Relaxed structures from a DFT study of Al on Si's site near the interface of Si3N4 on the polar faces of Al0.25Ga0.75N

They can include metastable forms and reference structures, such as a clean host or a free molecule. Learned potentials proposed many of the starting structures, and made any amorphous part.

A periodic cell (Al21Ga55H21N146Si49, net moment 1 μB), relaxed in HSE06:
292
Lattice="11.4786 0 0 -0.4415 11.4701 0 -0.3003 -0.2072 23.7841" pbc="T T T"
H 7.302 10.31 0.017
N 10.198 1.205 0.476
N 0.041 6.636 0.532
N 9.175 4.413 0.678
N 6.994 1.981 0.795
N 3.835 2.717 0.834
N 0.753 3.527 0.838
N 6.096 5.029 0.772
N 2.125 8.9 0.843
N 10.564 9.684 0.826
N 4.307 11.074 0.769
N 1.637 0.417 0.949
N 8.308 7.374 0.92
N 5.247 8.041 0.914
N 3.103 5.806 0.957
N 7.474 10.42 1.004
Ga 8.741 2.502 1.25
Ga 10.142 7.861 1.336
Al 9.253 10.969 1.322
Ga 6.542 0.275 1.422
Ga 3.364 0.894 1.435
Al 0.409 1.68 1.358
Ga 5.691 3.191 1.4
Ga 10.952 4.875 1.397
Ga 1.791 7.05 1.375
Al 0.841 10.191 1.422
Ga 2.583 4.096 1.46
Ga 7.838 5.576 1.451
Al 4.766 6.268 1.457
Ga 6.99 8.631 1.546
Ga 3.903 9.327 1.496
N 9.229 10.935 3.235
N 0.359 1.753 3.27
N 8.793 2.513 3.253
N 10.964 4.843 3.307
N 10.104 7.838 3.292
N 0.863 10.073 3.327
N 6.53 0.202 3.367
N 3.496 0.951 3.379
N 5.665 3.317 3.356
N 2.577 4.05 3.403
N 7.829 5.544 3.37
N 4.829 6.323 3.374
N 1.734 7.107 3.369
N 3.9 9.316 3.418
N 6.952 8.609 3.451
Ga 1.689 0.443 3.917
Ga 10.099 1.238 3.943
Ga 7 2.008 3.933
Al 3.044 5.824 3.921
Ga 10.548 9.644 3.932
Ga 3.906 2.751 3.988
Ga 0.805 3.517 3.966
Ga 9.205 4.282 3.957
Al 6.091 5.05 3.978
Ga -0.033 6.603 3.993
Ga 8.333 7.338 3.982
Al 5.219 8.073 4.014
Al 2.141 8.849 3.995
Ga 7.455 10.431 3.972
Ga 4.348 11.139 4.032
N 3.003 5.831 5.844
N 1.695 0.453 5.887
N 10.097 1.219 5.891
N 6.991 1.949 5.902
N 3.898 2.742 5.927
N 0.776 3.535 5.918
N 9.254 4.289 5.904
N 6.11 5.032 5.861
N -0.032 6.548 5.939
N 8.337 7.351 5.915
N 5.197 8.118 5.89
N 2.166 8.841 5.893
N 10.534 9.643 5.878
N 7.425 10.447 5.92
N 4.373 11.121 5.978
Al 6.551 0.203 6.535
Ga 8.765 2.486 6.522
Ga 5.672 3.248 6.536
Ga 2.571 4.04 6.522
Al 10.985 4.791 6.526
Ga 7.876 5.548 6.502
Ga 4.776 6.31 6.514
Al 1.723 7.079 6.483
Ga 10.115 7.866 6.536
Ga 6.979 8.637 6.509
Al 3.9 9.355 6.515
Ga 0.83 10.135 6.542
Ga 9.211 10.909 6.548
Ga 3.457 0.954 6.558
Ga 0.383 1.728 6.556
N 6.54 0.203 8.437
N 10.993 4.774 8.422
N 7.83 5.54 8.436
N 1.727 7.068 8.367
N 6.951 8.616 8.45
N 3.931 9.315 8.399
N 3.428 0.986 8.513
N 0.414 1.687 8.521
N 8.761 2.484 8.463
N 5.635 3.269 8.493
N 2.611 3.989 8.482
N 4.829 6.3 8.472
N 10.108 7.898 8.473
N 0.844 10.172 8.507
N 9.21 10.905 8.493
Ga 9.2 4.293 9.033
Ga -0.038 6.589 9.023
Ga 8.317 7.348 9.018
Al 5.227 8.076 9.024
Al 1.72 0.437 9.143
Ga 10.091 1.215 9.131
Ga 6.984 1.982 9.101
Al 3.9 2.739 9.101
Ga 0.843 3.496 9.132
Al 6.109 5.018 9.052
Ga 3.023 5.796 9.087
Ga 2.16 8.833 9.076
Ga 7.431 10.399 9.103
Ga 4.314 11.118 9.061
Ga 10.553 9.687 9.198
N 6.13 4.983 10.946
N -0.02 6.621 10.947
N 8.345 7.368 10.926
N 5.215 8.065 10.91
N 1.687 0.428 11.047
N 3.904 2.743 11.001
N 9.195 4.297 10.957
N 2.967 5.813 11.035
N 2.19 8.76 11.02
N 4.262 11.029 10.998
N 10.081 1.279 11.075
N 7.04 1.964 11.073
N 0.819 3.47 11.139
N 7.428 10.4 11.058
N 10.547 9.746 11.202
Ga 10.967 4.847 11.523
Ga 6.46 0.15 11.612
Al 0.37 1.668 11.634
Al 8.793 2.558 11.592
Ga 5.668 3.209 11.625
Ga 7.863 5.608 11.577
Ga 4.784 6.256 11.552
Ga 10.102 7.897 11.597
Ga 6.983 8.587 11.56
Al 3.919 9.244 11.584
Ga 3.462 0.935 11.698
Al 1.671 7.049 11.659
Ga 2.607 4.032 11.776
Ga 0.953 10.078 11.794
Ga 9.111 11.028 11.867
H 0.365 1.405 13.247
H 3.601 1.109 13.281
N 6.024 0 13.439
N 8.96 2.948 13.394
N 10.802 5.194 13.457
N 8.086 5.773 13.49
N 5.012 6.082 13.454
N 1.401 7.131 13.542
N 10.001 7.817 13.5
N 6.979 8.265 13.453
N 4.079 8.659 13.536
N 1.644 9.814 13.632
N 8.95 0.046 13.735
N 5.553 3.124 13.739
N 2.937 4.256 13.663
H -0.01 4.531 13.865
Si 9.15 4.565 13.929
H 4.288 9.604 13.899
H 6.523 3.375 13.957
Si 8.4 7.412 14
Si 5.491 7.595 14.035
Si -0.205 6.835 14.107
Si 4.54 4.636 14.208
Si 2.386 8.369 14.249
H 0.416 2.644 14.285
Si 6.962 11.189 14.435
Si 5.619 1.34 14.466
Si 8.826 1.656 14.502
Al 0.87 10.614 14.942
N 0.544 3.342 15.024
Si 2.163 3.894 15.127
H 9.709 10.503 15.137
N 7.244 1.384 15.153
N 1.473 0.865 15.556
N 9.195 4.359 15.6
N 10.594 10.692 15.602
N 3.342 2.729 15.731
N 8.47 7.883 15.711
N 4.657 0.479 15.798
N 10.037 1.856 15.786
N 5.672 7.656 15.753
N 6.589 10.188 15.771
N 4.678 4.828 15.943
N -0.385 6.799 15.865
Si 10.578 3.472 16.023
N 2.772 8.122 15.988
Si -0.193 0.865 16.242
Si 3.07 1.175 16.231
N 1.929 5.248 16.248
H 9.068 5.169 16.189
Si 7.021 8.601 16.277
Si 9.811 7.594 16.746
Si 4.344 7.951 16.731
Si 4.526 3.352 16.849
N 1.317 10.199 16.759
Si 5.292 10.874 16.769
H 6.403 2.064 16.916
Si 0.479 5.754 17.005
Si 3.423 5.399 17.051
Si -0.312 10.232 17.215
Si 2.514 9.239 17.423
N 4.25 9.596 17.381
N 11.053 4.214 17.467
N 5.685 2.371 17.582
H 6.807 6.07 17.689
N 10.343 8.929 17.792
N -0.158 0.342 17.914
N 2.635 1.355 17.86
N 9.4 6.454 17.943
N 4.025 6.718 17.934
N 6.854 0.134 18.033
N 7.081 8.78 17.999
N 3.487 4.019 18.066
H 2.103 0.613 18.283
N 0.597 6.748 18.437
H 8.741 2.149 18.519
Si 7.926 6.011 18.644
Si 7.364 10.367 18.73
Si 2.673 2.76 18.831
Si 10.051 3.901 18.911
Si 5.917 1.292 19.008
N 9.632 2.219 19.002
N 8.349 4.447 19.192
Si 10.565 6.523 19.229
N 2.092 8.873 19.159
Si 10.338 0.699 19.329
N 8.971 10.674 19.363
Si 10.106 9.306 19.498
Si 6.494 8.136 19.56
Si 4.263 6.293 19.659
N 4.979 -0.036 19.809
N 1.281 3.045 19.829
Si 1.6 7.283 19.771
N 10.921 4.99 19.933
N 3.789 2.33 20.03
N 5.416 4.923 20.024
N 2.556 5.877 20.121
N 7.493 6.875 20.096
N 4.885 7.939 20.105
N 6.392 2.504 20.221
N 9.891 7.785 20.169
N 6.631 9.764 20.166
Si 7.101 4.076 20.291
N 2.136 0.332 20.373
N -0.027 9.904 20.437
Si 1.719 10.076 20.422
Si 1.115 4.676 20.472
Si 4.896 3.389 20.627
Si 4.782 9.757 20.645
Si 3.772 0.752 20.664
Si 1.126 1.614 20.917
N 10.986 0.942 21.019
H -0.385 10.708 20.966
Si 8.685 7.383 21.32
H 0.145 8.23 21.344
N 0.692 7.373 21.39
N 3.141 9.898 21.508
Si 7.257 10.101 21.766
N 8.37 0.287 22.019
N 7.349 4.336 22.031
N 0.768 4.84 22.183
N 9.541 6.041 22.212
N 8.197 8.754 22.17
N 5.528 10.157 22.248
H 7.564 0.834 22.337
N 4.068 0.946 22.34
N 4.519 3.655 22.283
Si 9.805 1.264 22.398
N 1.669 2.312 22.399
N 10.108 3.043 22.386
H 5.471 6.148 22.401
Si -0.171 6.251 22.495
Si 8.957 4.414 22.691
Si 5.77 4.759 22.805
Si 4.052 10.833 22.807
Si 3.426 2.422 22.899
Si 0.368 3.36 22.901
H 1.894 8.679 23.608
H 10.215 9.458 23.588
H 7.954 7.322 23.694
H 4.976 7.881 23.679

A periodic cell (Al21Ga55H21N146Si49, charge +2, net moment 1 μB), relaxed in HSE06:
292
Lattice="11.4786 0 0 -0.4415 11.4701 0 -0.3003 -0.2072 23.7841" pbc="T T T"
H 7.298 10.326 0.02
N 10.191 1.211 0.501
N 0.041 6.642 0.528
N 9.172 4.422 0.678
N 6.993 1.989 0.794
N 3.84 2.723 0.838
N 0.752 3.531 0.846
N 6.094 5.037 0.771
N 2.124 8.907 0.84
N 10.562 9.692 0.827
N 4.307 11.082 0.771
N 8.307 7.38 0.915
N 5.245 8.047 0.911
N 1.636 0.425 0.95
N 3.102 5.81 0.953
N 7.472 10.428 1.007
Ga 8.733 2.516 1.264
Ga 10.141 7.867 1.331
Al 9.25 10.97 1.335
Ga 6.543 0.284 1.425
Ga 3.362 0.9 1.436
Al 0.411 1.687 1.37
Ga 5.693 3.199 1.403
Ga 10.951 4.881 1.398
Ga 7.836 5.586 1.449
Ga 1.792 7.056 1.371
Al 0.84 10.196 1.419
Ga 2.584 4.103 1.462
Al 4.763 6.275 1.454
Ga 6.987 8.636 1.541
Ga 3.902 9.331 1.492
N 9.227 10.939 3.243
N 0.358 1.758 3.279
N 8.792 2.519 3.26
N 10.964 4.847 3.308
N 10.103 7.842 3.289
N 0.863 10.078 3.326
N 6.53 0.208 3.369
N 3.495 0.956 3.38
N 5.665 3.322 3.358
N 2.576 4.054 3.404
N 7.828 5.548 3.369
N 4.828 6.328 3.371
N 1.734 7.111 3.364
N 6.95 8.614 3.447
N 3.9 9.321 3.414
Ga 1.689 0.446 3.91
Ga 10.098 1.244 3.941
Ga 6.998 2.014 3.929
Al 3.044 5.829 3.912
Ga 10.548 9.646 3.923
Ga 3.906 2.756 3.981
Ga 0.805 3.523 3.961
Ga 9.204 4.291 3.952
Al 6.09 5.057 3.972
Ga -0.032 6.609 3.982
Ga 8.332 7.343 3.971
Al 5.218 8.076 4.005
Al 2.142 8.852 3.985
Ga 7.452 10.433 3.965
Ga 4.347 11.142 4.022
N 3.003 5.834 5.84
N 1.696 0.457 5.888
N 10.098 1.224 5.898
N 6.991 1.955 5.902
N 3.899 2.747 5.925
N 0.777 3.538 5.921
N 9.253 4.295 5.905
N 6.108 5.037 5.859
N -0.031 6.551 5.932
N 8.335 7.354 5.908
N 5.196 8.12 5.884
N 2.168 8.842 5.886
N 10.534 9.644 5.875
N 7.422 10.449 5.917
N 4.373 11.124 5.973
Al 6.549 0.208 6.518
Ga 3.462 0.958 6.536
Ga 0.387 1.732 6.538
Ga 8.761 2.496 6.504
Ga 5.671 3.254 6.523
Ga 2.575 4.046 6.506
Al 10.985 4.798 6.511
Ga 7.873 5.554 6.487
Ga 4.774 6.314 6.503
Al 1.724 7.081 6.468
Ga 10.114 7.862 6.513
Ga 6.975 8.635 6.489
Al 3.901 9.357 6.499
Ga 0.835 10.133 6.516
Ga 9.209 10.908 6.523
N 6.539 0.209 8.427
N 10.996 4.78 8.417
N 7.827 5.543 8.429
N 1.729 7.068 8.359
N 6.945 8.612 8.437
N 3.932 9.318 8.39
N 3.434 0.99 8.501
N 0.417 1.688 8.538
N 8.759 2.494 8.46
N 5.634 3.273 8.489
N 2.614 3.993 8.478
N 4.823 6.302 8.47
N 10.106 7.891 8.457
N 0.849 10.168 8.491
N 9.206 10.905 8.485
Ga 9.2 4.308 9.01
Al 6.105 5.024 9.036
Ga -0.032 6.596 9.008
Ga 8.313 7.351 8.996
Al 5.222 8.076 9.011
Ga 4.314 11.118 9.032
Al 1.738 0.427 9.097
Ga 10.079 1.221 9.069
Ga 6.979 1.988 9.078
Al 3.901 2.742 9.083
Ga 0.848 3.515 9.089
Ga 3.022 5.8 9.078
Ga 2.167 8.829 9.053
Ga 10.557 9.67 9.137
Ga 7.417 10.391 9.055
N 9.205 4.31 10.94
N 6.124 4.991 10.937
N -0.011 6.627 10.941
N 8.341 7.375 10.909
N 5.206 8.069 10.908
N 1.701 0.424 11.028
N 3.902 2.739 10.992
N 2.955 5.807 11.038
N 2.194 8.763 11.005
N 7.418 10.395 11.028
N 4.262 11.033 10.979
N 10.088 1.279 11.071
N 7.051 1.968 11.065
N 0.814 3.457 11.147
N 10.548 9.731 11.152
Al 0.388 1.662 11.411
Ga 10.974 4.86 11.506
Ga 7.858 5.616 11.548
Ga 4.773 6.258 11.539
Ga 6.973 8.577 11.546
Ga 6.458 0.152 11.568
Al 8.795 2.585 11.55
Ga 5.67 3.219 11.6
Ga 10.096 7.882 11.58
Al 3.915 9.252 11.572
Ga 3.485 0.938 11.67
Al 1.678 7.061 11.668
Ga 0.947 10.054 11.739
Ga 9.124 10.986 11.672
Ga 2.606 4.026 11.767
H 3.65 1.086 13.279
N 6.048 -0.006 13.404
H 0.492 0.905 13.432
N 9.001 2.974 13.36
N 10.843 5.202 13.45
N 6.951 8.271 13.445
N 8.086 5.778 13.457
N 4.952 6.099 13.453
N 1.394 7.21 13.549
N 9.985 7.819 13.484
N 4.018 8.728 13.545
N 1.464 9.893 13.637
N 5.526 3.133 13.711
N 2.884 4.202 13.668
N 8.978 0.045 13.763
H 0.019 4.527 13.85
Si 9.181 4.606 13.899
H 4.278 9.664 13.893
H 6.48 3.418 13.952
Si 8.383 7.414 13.988
Si 5.441 7.621 14.02
Si -0.201 6.864 14.104
Si 4.483 4.637 14.182
Si 2.298 8.502 14.272
H 9.245 11.005 14.306
Si 5.598 1.352 14.419
H 0.351 2.459 14.378
Si 6.923 11.184 14.45
Si 8.739 1.767 14.492
Al 0.516 11.122 14.464
N 7.215 1.407 15.085
N 0.509 3.172 15.081
Si 2.128 3.781 15.133
N 9.225 4.424 15.565
N 3.31 2.577 15.693
N 5.646 7.684 15.736
N 8.468 7.853 15.705
N 10.581 10.875 15.654
N 4.85 0.465 15.826
N 6.674 10.19 15.793
N 9.781 1.946 15.878
N 4.612 4.773 15.911
N -0.376 6.806 15.857
N 1.693 11.311 15.917
Si 10.552 3.487 16.048
N 2.714 8.248 16.019
N 1.887 5.188 16.21
H 9.079 5.232 16.15
Si 3.308 1.038 16.335
Si 7.035 8.575 16.284
Si 10.6 0.742 16.547
Si 9.83 7.611 16.733
Si 4.317 7.963 16.713
Si 4.477 3.314 16.828
Si 5.402 10.864 16.812
H 6.384 2.084 16.93
N 1.431 10.42 16.908
Si 3.38 5.377 17.022
Si 0.467 5.747 16.999
Si -0.271 10.287 17.157
N 4.309 9.607 17.405
N 11.034 4.203 17.485
Si 2.59 9.286 17.508
N 5.652 2.365 17.585
H 6.821 6.074 17.676
N 10.422 8.965 17.753
N 2.612 1.364 17.851
N 9.414 6.475 17.932
N 3.979 6.712 17.892
N -0.239 0.343 18.025
N 3.444 3.999 18.029
N 7.092 8.778 18.002
N 6.91 0.149 18.065
H 2.208 0.598 18.366
N 0.607 6.744 18.425
Si 7.943 6.018 18.631
Si 2.655 2.761 18.841
Si 7.377 10.349 18.767
Si 10.046 3.891 18.936
Si 5.919 1.303 19.022
H 8.606 2.199 19.058
N 9.619 2.203 19.067
N 8.354 4.452 19.189
Si 10.575 6.52 19.225
N 2.08 8.888 19.159
N 8.97 10.64 19.418
Si 10.291 0.682 19.498
Si 10.144 9.304 19.482
Si 4.252 6.285 19.637
Si 6.49 8.12 19.564
N 4.981 -0.035 19.797
N 1.272 3.032 19.846
Si 1.599 7.273 19.769
N 10.927 4.991 19.933
N 3.808 2.326 20.002
N 5.408 4.922 19.993
N 2.557 5.868 20.108
N 7.501 6.867 20.09
N 9.897 7.789 20.144
N 4.873 7.926 20.078
N 6.413 2.518 20.214
N 6.62 9.745 20.178
Si 7.093 4.114 20.292
N 2.141 0.339 20.373
N -0.012 9.899 20.448
Si 1.725 10.084 20.445
Si 1.111 4.67 20.483
Si 4.901 3.391 20.622
Si 3.781 0.756 20.667
Si 4.786 9.753 20.653
Si 1.133 1.608 20.953
H -0.386 10.655 21.03
N 10.999 0.911 21.111
Si 8.698 7.386 21.313
H 0.151 8.226 21.332
N 0.697 7.368 21.375
N 3.148 9.904 21.508
Si 7.263 10.097 21.777
N 8.373 0.295 22.016
N 7.345 4.358 22.027
N 0.771 4.841 22.187
N 9.549 6.045 22.201
N 8.207 8.752 22.165
N 5.53 10.159 22.249
H 7.558 0.843 22.311
N 4.078 0.954 22.336
N 4.522 3.659 22.272
N 1.682 2.32 22.413
N 10.108 3.045 22.395
H 5.455 6.15 22.389
Si 9.8 1.268 22.464
Si -0.167 6.252 22.499
Si 8.956 4.422 22.693
Si 5.766 4.769 22.809
Si 4.059 10.842 22.816
Si 3.436 2.429 22.907
Si 0.37 3.364 22.913
H 1.894 8.685 23.605
H 10.208 9.468 23.59
H 7.952 7.325 23.69
H 4.973 7.883 23.676

A periodic cell (Al21Ga55H21N146Si49, charge +3), relaxed in HSE06:
292
Lattice="11.4786 0 0 -0.4415 11.4701 0 -0.3003 -0.2072 23.7841" pbc="T T T"
H 7.3 10.337 0.024
N 10.19 1.206 0.506
N 0.042 6.639 0.526
N 9.17 4.417 0.678
N 6.992 1.988 0.794
N 3.841 2.721 0.836
N 0.751 3.527 0.847
N 6.089 5.033 0.76
N 2.124 8.908 0.845
N 10.563 9.691 0.832
N 4.307 11.083 0.775
N 3.1 5.81 0.95
N 8.308 7.38 0.915
N 5.245 8.047 0.911
N 1.636 0.426 0.952
N 7.473 10.429 1.011
Ga 8.73 2.515 1.27
Ga 10.14 7.867 1.333
Al 9.251 10.968 1.343
Ga 6.544 0.285 1.431
Ga 3.361 0.9 1.443
Al 0.411 1.685 1.377
Ga 5.693 3.198 1.405
Ga 10.95 4.88 1.4
Ga 7.832 5.586 1.444
Ga 1.793 7.057 1.372
Al 0.841 10.198 1.425
Ga 2.584 4.104 1.462
Al 4.761 6.276 1.452
Ga 6.987 8.636 1.542
Ga 3.903 9.331 1.496
N 9.229 10.944 3.249
N 0.36 1.762 3.285
N 8.793 2.524 3.264
N 10.965 4.852 3.31
N 10.105 7.847 3.291
N 0.864 10.085 3.332
N 6.531 0.214 3.374
N 3.495 0.962 3.386
N 5.666 3.328 3.358
N 2.577 4.06 3.406
N 7.827 5.554 3.365
N 4.828 6.333 3.37
N 1.736 7.118 3.366
N 6.952 8.619 3.449
N 3.902 9.327 3.418
Ga 1.69 0.452 3.915
Ga 10.099 1.249 3.945
Ga 6.998 2.02 3.93
Al 3.045 5.836 3.912
Ga 10.55 9.65 3.925
Ga 3.908 2.763 3.981
Ga 0.806 3.53 3.963
Ga 9.203 4.298 3.95
Al 6.09 5.064 3.971
Ga -0.029 6.615 3.983
Ga 8.333 7.348 3.97
Al 5.219 8.082 4.006
Al 2.144 8.858 3.988
Ga 7.453 10.437 3.966
Ga 4.349 11.147 4.025
N 3.005 5.848 5.843
N 1.698 0.469 5.899
N 10.101 1.235 5.906
N 6.993 1.966 5.904
N 3.903 2.759 5.926
N 0.779 3.55 5.929
N 9.255 4.308 5.904
N 6.111 5.05 5.86
N -0.027 6.564 5.936
N 8.339 7.365 5.909
N 5.198 8.131 5.887
N 2.171 8.854 5.892
N 10.539 9.654 5.88
N 7.425 10.458 5.921
N 4.376 11.134 5.978
Al 6.553 0.219 6.516
Ga 3.468 0.971 6.533
Ga 0.39 1.745 6.54
Ga 8.762 2.51 6.499
Ga 5.675 3.267 6.52
Ga 2.58 4.061 6.5
Al 10.985 4.813 6.508
Ga 7.875 5.567 6.486
Ga 4.777 6.326 6.503
Al 1.727 7.095 6.471
Ga 10.116 7.874 6.513
Ga 6.978 8.645 6.487
Al 3.904 9.368 6.501
Ga 0.838 10.144 6.517
Ga 9.211 10.917 6.52
N 6.545 0.224 8.429
N 10.995 4.805 8.416
N 7.831 5.561 8.431
N 1.733 7.091 8.369
N 6.947 8.626 8.44
N 3.936 9.333 8.397
N 3.442 1.008 8.503
N 8.76 2.513 8.457
N 5.639 3.29 8.49
N 2.622 4.015 8.476
N 4.827 6.32 8.474
N 10.109 7.911 8.463
N 0.855 10.186 8.502
N 9.211 10.917 8.487
N 0.421 1.708 8.564
Ga 9.202 4.325 9.007
Al 6.109 5.042 9.033
Ga -0.03 6.618 9.008
Ga 8.316 7.367 8.996
Al 5.227 8.091 9.012
Ga 4.321 11.135 9.026
Al 1.751 0.444 9.088
Ga 10.068 1.236 9.055
Ga 6.982 2.005 9.072
Al 3.907 2.763 9.075
Ga 0.854 3.551 9.07
Ga 3.029 5.821 9.076
Ga 2.173 8.85 9.056
Ga 10.562 9.687 9.135
Ga 7.421 10.403 9.05
N 9.21 4.329 10.941
N 6.129 5.011 10.938
N -0.006 6.656 10.947
N 8.348 7.395 10.914
N 5.209 8.088 10.916
N 1.714 0.456 11.043
N 3.907 2.765 10.989
N 2.957 5.836 11.042
N 2.197 8.804 11.033
N 7.427 10.408 11.026
N 4.267 11.054 10.977
N 10.085 1.298 11.06
N 7.054 1.984 11.064
N 0.82 3.496 11.13
N 10.561 9.757 11.175
Al 0.384 1.707 11.31
Al 8.797 2.603 11.547
Ga 10.976 4.886 11.499
Ga 7.864 5.633 11.544
Ga 4.779 6.275 11.538
Ga 6.979 8.594 11.548
Ga 6.469 0.166 11.555
Ga 5.679 3.239 11.592
Ga 10.098 7.903 11.584
Al 3.93 9.277 11.576
Ga 3.507 0.971 11.66
Al 1.682 7.09 11.663
Ga 0.954 10.103 11.718
Ga 9.126 11.011 11.672
Ga 2.608 4.05 11.756
H 3.707 1.1 13.282
N 6.051 -0.022 13.39
N 9.005 2.978 13.362
N 10.85 5.219 13.45
H 0.422 0.873 13.453
N 8.091 5.787 13.456
N 4.949 6.106 13.456
N 9.984 7.841 13.493
N 6.95 8.28 13.451
N 1.384 7.268 13.553
N 4.016 8.74 13.569
N 5.526 3.136 13.706
N 2.882 4.211 13.663
N 8.973 0.047 13.755
H 0.026 4.542 13.847
N 1.462 9.906 13.766
Si 9.184 4.612 13.897
H 4.292 9.675 13.914
H 6.479 3.417 13.955
Si 8.382 7.419 13.99
Si 5.445 7.623 14.024
Si -0.215 6.877 14.114
Si 4.485 4.638 14.177
Si 2.328 8.494 14.322
H 9.224 10.998 14.306
Si 5.591 1.342 14.387
H 0.342 2.465 14.353
Si 6.92 11.176 14.441
Si 8.733 1.767 14.488
Al 0.38 11.124 14.463
N 7.204 1.401 15.073
N 0.505 3.17 15.063
Si 2.122 3.779 15.121
N 9.228 4.418 15.561
N 3.298 2.56 15.677
N 5.645 7.678 15.742
N 8.466 7.84 15.711
N 10.511 10.852 15.684
N 4.845 0.427 15.798
N 6.679 10.182 15.789
N 9.783 1.935 15.879
N 4.607 4.759 15.908
N -0.377 6.801 15.862
N 1.647 11.28 15.903
Si 10.555 3.479 16.038
N 2.704 8.238 16.054
N 1.886 5.184 16.201
H 9.072 5.215 16.16
Si 3.325 1.018 16.297
Si 7.037 8.568 16.288
Si 10.564 0.732 16.591
Si 9.82 7.583 16.742
Si 4.331 7.946 16.735
Si 4.473 3.298 16.815
N 1.427 10.38 16.815
Si 5.415 10.856 16.81
H 6.374 2.062 16.92
Si 3.375 5.36 17.021
Si 0.466 5.734 17.001
Si -0.313 10.248 17.152
N 4.316 9.6 17.41
N 11.042 4.187 17.478
Si 2.613 9.274 17.542
N 5.631 2.331 17.569
H 6.823 6.048 17.675
N 2.588 1.316 17.807
N 10.42 8.928 17.769
N 9.412 6.445 17.936
N 3.977 6.694 17.896
N -0.202 0.304 18.037
N 3.428 3.971 18.012
N 7.088 8.768 18.004
N 6.908 0.139 18.066
H 2.186 0.565 18.347
N 0.605 6.729 18.427
Si 7.939 5.988 18.636
Si 2.647 2.73 18.823
Si 7.372 10.335 18.774
Si 10.051 3.869 18.929
Si 5.9 1.285 19.023
H 8.625 2.157 18.998
N 9.639 2.167 19.028
N 8.357 4.42 19.188
Si 10.574 6.496 19.231
N 2.066 8.89 19.161
N 8.973 10.623 19.411
Si 10.302 0.656 19.514
Si 10.14 9.282 19.5
Si 4.255 6.265 19.646
Si 6.492 8.102 19.57
N 4.973 -0.068 19.79
N 1.28 3.008 19.841
Si 1.594 7.254 19.773
N 10.932 4.965 19.928
N 3.829 2.283 19.95
N 5.407 4.898 19.977
N 2.559 5.852 20.104
N 7.499 6.844 20.089
N 9.893 7.765 20.148
N 4.871 7.91 20.077
N 6.41 2.494 20.207
N 6.621 9.728 20.183
Si 7.096 4.083 20.295
N 2.135 0.326 20.358
Si 1.115 4.65 20.483
N -0.019 9.88 20.469
Si 1.717 10.074 20.465
Si 4.895 3.368 20.605
Si 3.779 0.729 20.663
Si 4.785 9.736 20.66
Si 1.132 1.593 20.958
N 10.999 0.897 21.117
H -0.395 10.633 21.054
Si 8.694 7.363 21.32
H 0.151 8.208 21.331
N 0.697 7.35 21.369
N 3.143 9.894 21.513
Si 7.262 10.081 21.785
N 8.374 0.28 22.016
N 7.341 4.338 22.023
N 0.771 4.825 22.184
N 9.55 6.025 22.197
N 8.206 8.735 22.163
H 7.557 0.829 22.302
N 4.074 0.944 22.327
N 4.51 3.643 22.251
N 5.526 10.146 22.251
N 1.681 2.308 22.411
N 10.105 3.031 22.393
H 5.447 6.133 22.37
Si 9.795 1.257 22.477
Si -0.167 6.236 22.503
Si 8.953 4.407 22.696
Si 5.757 4.755 22.8
Si 4.059 10.836 22.823
Si 3.433 2.419 22.909
Si 0.367 3.352 22.916
H 1.894 8.688 23.61
H 10.213 9.471 23.595
H 7.951 7.332 23.69
H 4.973 7.886 23.676
